compound; symmetry; theory; calculated lowest direct bandgap [eV]; experimental value
LuOI; P4/nmm; hybrid DFT (HSE06); 4.60; -
Cu2BaS2; C2/m; hybrid DFT (HSE06); 1.83; Cu2BaS2 (α, Pnma): band gap 2.3 eV
Au3CsS2; P-3m1; hybrid DFT (HSE06); 2.70; -
monoclinic TaRbO3; C2/m; hybrid DFT (HSE06); 5.27; -
Bi2ScReO8; P-1; DFT (r2SCAN); 3.34; -
VNaN2; I-42d; DFT-PBEsol; 1.59; -
InYF6; R-3; hybrid DFT (HSE06); 8.28; -
Cu3Sr2LiSe4; Pmc2_1; hybrid DFT (HSE06); 1.92; -
Nb3Ru2CuSn3; Cc; hybrid DFT (HSE06); 0.95; -
Hf2N2Te; Immm; hybrid DFT (HSE06); 1.68; -
HgCa2Br6; C2/m; rev-vdW-DF2; 2.10; -
GaAlS3; Pnma; hybrid DFT (HSE06); 3.31; -